{"formula": "clean TiN (100) facet", "case": "reaction SiMe3(OMe) → C4H11OSi* + H* (by C-H scission, with the H going to the surface's N; SiMe3(OMe) = methoxytrimethylsilane), surface cell area 1.16 nm²", "xc": "r2SCAN+rVV10", "Bader charge of the reacting Ti atom at the transition state [e]": 1.86, "Bader charge of the reacting N atom at the transition state [e]": -1.74, "Bader charge of the reacting C atom at the transition state [e]": -1.20, "Bader charge of the reacting H atom at the transition state [e]": 0.35}